Simulation summary

r2SCAN+rVV10 predicts that the (011) surface of GaIn2TlTe4 (space group I222) (remark: perhaps lowered by a distortion) has a surface energy of 0.29 J/m².
r2SCAN+rVV10 predicts that the (103) surface of Zn2HgMgSe4 (space group I-42m) has a surface energy of 0.59 J/m².
r2SCAN+rVV10 gives the (201) surface of Y4GeTe3 (space group Cmmm) a surface energy of 0.69 J/m².
r2SCAN predicts that the (001) surface of TaTiN2 (space group P4/mmm) has a surface energy of 1.48 J/m².
r2SCAN+rVV10 gives the (40-3) surface of Ag2Ba2Te3 (space group C2/m) a surface energy of 0.47 J/m².
r2SCAN gives the (100) surface of ordered HgTe0.75S0.25 (space group P-4m2) a surface energy of 0.15 J/m².
r2SCAN gives the (100) surface of AlTa2O6 (space group P42/mnm) a surface energy of 1.23 J/m².
r2SCAN+rVV10 predicts that the (-111) surface of RbH2I3O9 (space group P1) has a surface energy of 0.36 J/m².
r2SCAN gives the (100) surface of Zr6Ru7Al16 (space group Fm-3m) a surface energy of 2.04 J/m².
r2SCAN+rVV10 gives the (0001) surface of Sn3SrTe4 (space group R-3m) a surface energy of 0.40 J/m².
r2SCAN+U gives the (010) surface of manganese(II) metasilicate (space group C2/c) a surface energy of 0.92 J/m².
r2SCAN+U gives the (11-20) surface of Mn3WO6 (space group R-3) (remark: may be polar) a surface energy of 1.19 J/m².
r2SCAN gives the (041) surface of HfSe5 (space group Cmcm) a surface energy of 0.12 J/m².
r2SCAN predicts that the (010) surface of Nb2ThCaO8 (space group C2) (remark: may be polar) has a surface energy of 0.98 J/m².
r2SCAN gives the (10-10) surface of Zr3GaN2 (space group P63/mmc) a surface energy of 1.59 J/m².
r2SCAN gives the (100) surface of AlFeHf (space group Amm2) a surface energy of 1.94 J/m².
r2SCAN predicts that the (10-10) surface of Zn4CaSe5 (space group P3m1) has a surface energy of 0.32 J/m².
r2SCAN predicts that the (10-11) surface of Sn2Cd15Sr2 (space group R-3m) has a surface energy of 0.61 J/m².
r2SCAN predicts that the (001) surface of RbCs2Te3 (space group C2/m) has a surface energy of 0.07 J/m².
r2SCAN predicts that the (112) surface of NbLa2KO6 (space group P21/c) has a surface energy of 0.79 J/m².
r2SCAN+rVV10 predicts that the (10-2) surface of Bi8Pt3Co (space group P2/m) (non-spin-polarized) has a surface energy of 0.96 J/m².
r2SCAN+rVV10 gives the (110) surface of Na13Cd2 (space group P-1) a surface energy of 0.33 J/m².
r2SCAN+rVV10 gives the (221) surface of GaIn2Na (space group P4/mmm) a surface energy of 0.51 J/m².
r2SCAN+rVV10 predicts that the (11-21) surface of Cd3TeSe2 (space group P3m1) has a surface energy of 0.45 J/m².
r2SCAN+rVV10 gives the (001) surface of Ta5Se2 (space group I4/mmm) a surface energy of 0.27 J/m².
r2SCAN predicts that the (100) surface of Ag2CuTaTe4 (space group P-42m) has a surface energy of 0.31 J/m².
r2SCAN+rVV10 predicts that the (311) surface of SnAg4Se4 (space group Cmcm) has a surface energy of 0.41 J/m².
r2SCAN+U gives the (010) surface of VMnLiO4 (space group Cmcm) a surface energy of 0.64 J/m².
r2SCAN gives the (100) surface of ScTe5 (space group P-1) a surface energy of 0.04 J/m².
r2SCAN+rVV10 gives the (010) surface of Y4AsTe3 (space group Cmmm) a surface energy of 0.66 J/m².
r2SCAN+rVV10 predicts that the (11-1) surface of Cu2B2SeS3 (space group C2) has a surface energy of 0.51 J/m².
r2SCAN gives the (111) surface of L12 zirconium trialuminide (space group Pm-3m) a surface energy of 1.09 J/m².